Calculated properties

Q: What does PBE0-D3(BJ)//ωB97X-D3(BJ) give for ReH$_{3}$⁻ formation by electron attachment to gas-phase ReH$_{4}$ with loss of a neutral hydrogen atom (remark: not checked against measurements)?
A: The 0 K thermochemical limit for the reaction is 1.50 eV.

Q: What does rev-vdW-DF2 give for the HCOOH + I → HCOO + HI reaction with all species adsorbed on Mo(110) (remark: not checked against measurements)?
A: The reaction energy at infinite separation of the adsorbed species is 1.30 eV.

Q: What does LAK on r²SCAN geometries give for an O atom (bonded to 3 In and 1 Zn; to 2 In and 2 Zn without the defect; 2.85 Å from the defect) at an O vacancy holding two H (charge 0; as two H on metals; the missing O was bonded to 2 In and 2 Zn; nearest metals In at 2.1 Å, Zn at 2.2 Å, Zn at 2.3 Å, In at 2.3 Å and Zn at 3.3 Å) in amorphous oxide of In and Zn in the atomic ratio 2:1 (remark: such values missed their lab check; a learned potential made the glass)?
A: The C_Q(¹⁷O) is 2.94 MHz.

Task: estimate the PBE0-D3(BJ)//ωB97X-D3(BJ) result for the gas-phase abstraction Cu(iPr-amd) + CH3 → Cu(CH3CH(CH3)NC(CH2)NCH(CH3)CH3) + CH4 (iPr-amd: N,N'-diisopropylacetamidinate) (remark: the same calculation in ωB97M-V missed its lab check on activation energies).
Answer: activation enthalpy at 298 K relative to the separated reactants on the doublet surface 25.9 kJ/mol

Q: What does ωB97X-D3(BJ) give for the transition structure for gas-phase silyl-group transfer between Rh(CH$_{2}$CHCH$_{2}$)(CO)$_{2}$ and SiH$_{4}$ to form Rh(SiH$_{3}$)(CO)$_{2}$ and CH$_{3}$CHCH$_{2}$ (2-step reaction in the singlet state, step 1)?
A: The magnitude of the imaginary vibrational frequency is 110 cm^-1, the additional inter-reactant Rh–H bond distance is 1.82 angstrom, the Mayer bond order (MBO) of the additional Rh–H bond linking the reactants is 0.27 and the Σq_Hirshfeld (atoms of reactant 1) is 0.06 e.

Q: What does ωB97M-V//r²SCAN+rVV10 give for EtOH adsorbed on bare β-Si3N4(0001) (coverage 0.67 per nm², reacted: split into C2H5O (on Si) and H (on N), 1 O-H bond opened) (remark: not checked against measurements; the surface is metastable, as it has a lower form; other products may be lower)?
A: The reactive chemisorption energy, gas-phase reference (negative = exothermic) is -4.08 eV.

Q: What does transition-state theory on RPBE//r²SCAN+rVV10 give for the reaction H* + H* → H2(g) (recombinative desorption) at the two atoms of one dimer (Si-H and Si-H) on H-covered Si(001)-2×1, with one Sn atom in the nearest like top site that isn't bonded to the site (2.36 nm² cell) (remark: r2SCAN+rVV10 missed its lab check on barriers)?
A: The log k (base 10, s⁻¹), 400 °C is -5.0, the log k (base 10, s⁻¹), 600 °C is -0.8, the log k (base 10, s⁻¹), 800 °C is 1.9 and the log k (base 10, s⁻¹), 1000 °C is 3.7.

Q: What does r²SCAN+rVV10 give for one CH4 molecule in non-crystalline SiO$_{2}$ (remark: not checked against measurements; a learned potential made the glass)?
A: The insertion energy at the most favorable site (from the gas phase, negative when bound, median across 5 cells) is -0.30 eV and the median solution energy over 5 cells with zero-point correction (most favourable site in each, relative to the free gas, negative if bound) is -0.27 eV.

Task: estimate the LAK on r²SCAN geometries result for Br-doped β-Ga$_{2}$O$_{3}$ (C2/m, 5.56% of O sites substituted, 3.2×10²¹ cm⁻³) (periodic array of neutral dopants, site beside 3 Ga (1 of them tetrahedral), at the undoped r2SCAN lattice, no spin-orbit coupling) (remark: not checked against measurements; forms that distort the whole host were lower).
Answer: E$_{F}$ − E$_{CBM}$ 1.729 eV

Q: What does PBEsol on r²SCAN geometries give for La on W's site at the top of the slip by 1/2[11-1] on (112) in W [Im-3m] (remark: not checked against measurements)?
A: The E$_{seg}$ at the site nearest the fault plane, negative for binding is -1.664 eV.

Q: What does RPBE//r²SCAN+rVV10 give for the etch step *NH + HBr(g) → Br (on 1 Zr) + *NH-H (HBr splitting its H-Br bond; once the site has reacted with 1 HBr) on clean ZrN(100) surface (1.36 nm^2 surface supercell) (remark: not checked against measurements)?
A: The energy change from the separated reactants to the product is -1.85 eV.

Q: What does DFT-r2SCAN give for the 14 O atoms (those within 4 Å of the defect) at interstitial H (charge -1; as H on metal; nearest metals In at 1.8 Å, Zn at 2.0 Å, Zn at 2.5 Å, Ga at 3.2 Å and Zn at 3.2 Å) in amorphous InGaZnO$_{4}$ quenched at 270 K/ps (remark: not checked against measurements; a learned potential made the glass; usually not the lowest form at this charge; includes a lasting rearrangement of the glass; without the cell's charged background, about 0.2 eV higher per unit of positive charge)?
A: The mean initial-state O 1s core-level shift (CLS) in binding energy vs. the same atoms without the defect is -0.25 eV.

Task: estimate the PBEsol + non-self-consistent spin-orbit coupling on rescaled r²SCAN geometries result for a substrate-free layer, 1.11 nm thick, parallel to the (111) plane of cubic iridium [No. 225] (5-atomic-layer slab, ordered O adsorption on the top side at a coverage of 7.8 × 10¹⁴ atoms/cm², conduction along [10$\bar{1}$] at 300 K) (remark: not checked against measurements).
Answer: ballistic conductance normalised to width 18.6 G₀/nm, area-normalized ballistic conductance 1.30 ×10¹⁵ S/m², (G$_{bal}$/A)/(G$_{bal}$/A)_bulk 0.669, σ/σ$_{bulk}$ in the constant relaxation time approximation with τ = τ$_{bulk}$ 0.416 and ballistic conductance normalised by that of the bare film for the same transport direction 0.733

Q: What does scalar-relativistic r²SCAN give for an isolated pair of neutral La and Au atoms (lowest electronic state found, the interaction energy over the bare nuclei's repulsion) (remark: not checked against measurements; r2SCAN's free La atom has a configuration that isn't the lowest in CCSD(T))?
A: The screening function at an interatomic distance of 1.2 Å is 0.00247, the screening function at an interatomic distance of 1.3 Å is 0.00169, the screening function at an interatomic distance of 1.4 Å is 0.00115, the screening function at an interatomic distance of 1.5 Å is 0.000777, the screening function at an interatomic distance of 1.6 Å is 0.000511 and the screening function at an interatomic distance of 1.8 Å is 0.000191.

Task: estimate the harmonic transition-state theory on r²SCAN+rVV10//rev-vdW-DF2 result for RhCl$_{2}$_ad → RhCl_ad + Cl_ad on RhSi(011) (MnP-type, Si-terminated, axes b < a < c) (remark: the same calculation in rev-vdW-DF2 missed its lab check on barriers; no saddle was found on the path).
Answer: log10 of the site-normalized backward rate constant in s⁻¹ at unit coverages, 300 °C 8.9

Task: estimate the LAK on r²SCAN geometries result for In2O3 (Ia-3) with Ta on 3.12% of the In sites (9.5×10²⁰ cm⁻³) (periodic array of neutral dopants, site beside 6 O, at the undoped r2SCAN lattice, site symmetry 2, no spin-orbit coupling) (remark: not checked against measurements; another form is close in energy, and other methods may prefer it).
Answer: mean energy of the second-lowest Ta d level in the conduction band (above the valence band edge) 5.12 eV, bottom of the second-lowest Ta d level in the conduction band (above the valence band edge) 4.92 eV, top of the second-lowest Ta d level in the conduction band (above the valence band edge) 5.39 eV, filling of the second-lowest Ta d level in the conduction band 0.0 % and share on Ta of the second-lowest Ta d level in the conduction band 43 %

Q: What does HSE06 + Boltzmann transport with a constant mean free path give for B19 MoRh (crystal structure from r2SCAN, cell edges b, a, c in order of increasing length) (remark: not checked against measurements; the lattice has imaginary phonons at 295 K in one or more functionals)?
A: The transverse ordinary magnetoresistance Δρ/ρ$_{0}$ (three-axis mean, B × mean free path = 100 T·nm) is 0.81 %, the transverse ordinary magnetoresistance Δρ/ρ$_{0}$ (three-axis mean, B × mean free path = 1000 T·nm) is 19 %, the longitudinal orbital MR (three-axis average, field × mean free path = 100 T nm) is 0.26 % and the longitudinal orbital MR (three-axis average, field × mean free path = 1000 T nm) is 5.0 %.

Task: estimate the CCSD(T)//ωB97X-D3(BJ) result for electron ionization of gaseous CH$_{3}$CCl$_{3}$ with neutral loss of CCl$_{3}$ to leave CH$_{3}$⁺ and 2 free electrons (parent molecule: 1,1,1-trichloroethane).
Answer: 0 K thermochemical limit for the reaction 13.49 eV

Task: estimate the optB88-vdW//rev-vdW-DF2 result for the reaction Ru(dmbd)* → Ru(CH3C(CH)C(CH2)CH3)* + H* on Ru/Si-terminated CsCl-type RuSi(110) (dmbd: 2,3-dimethylbutadiene) (remark: the same calculation in rev-vdW-DF2 missed its lab check).
Answer: energy barrier for the surface reaction from the adsorbed initial state 1.21 eV

Q: What does r²SCAN+rVV10 give for an N atom (bonded to 2 C) of gaseous N,N'-diisopropylformamidine (HiPr-fmd) (isolated molecular species)?
A: The smallest bonded N–C distance is 1.27 angstrom and the d$_{max}$(N–C) is 1.45 angstrom.

Task: estimate the HSE06 on r²SCAN geometries result for an O atom (bonded to 2 Ga and 1 Zn; to 1 In, 2 Ga and 1 Zn without the defect; 3.90 Å from the defect) at interstitial H (charge -1; as a hydroxyl; nearest metals Ga at 2.3 Å, In at 2.5 Å, Ga at 2.6 Å, In at 2.8 Å and Ga at 2.9 Å) in amorphous In-Ga-Zn oxide (In:Ga:Zn = 1:2:1) (remark: such values missed their lab check; a learned potential made the glass; it may ionize in a larger cell; metals trap two of the electrons, and in HSE06 such forms are almost never as stable as charge +1; includes a lasting rearrangement of the glass).
Answer: C_Q(¹⁷O) -3.76 MHz

Q: What does r²SCAN+rVV10 give for MoF$_{6}$/Ru(0001), clean surface (molecular adsorbate, areal density 0.99 nm⁻²) (remark: at best metastable, as a reacted form is lower in r2SCAN+rVV10)?
A: The shortest Mo(adsorbate)-Ru(surface) bond length is 2.47 angstrom, the shortest F(adsorbate)-Ru(surface) bond length is 2.12 angstrom and the maximum change in Mo–F bond length upon adsorption is 0.267 angstrom.

Q: What does DD-PBE0 on HSE06 geometries give for the point defect V$_\text{Al}$ in α-alumina (charge +1, spin 1, about C1 symmetry, nucleus: Al with 6 O at 1.84 to 1.96 Å, 1.91 Å from the atom with the most spin) (remark: the state is in doubt)?
A: The ²⁷Al nuclear quadrupole coupling constant (NQCC) is 6.46 MHz and the site spin magnetisation (Voronoi-cell integration) is -0.006 electrons.

Task: estimate the r²SCAN+rVV10 result for a cluster of 5 Al atoms on TiN(111) where the next N layer is replaced in full by NH (no chemical reaction with the support) (remark: this method missed its lab check; an idealized termination).
Answer: energy of the heaped or upright form less the flat-lying form -1.43 eV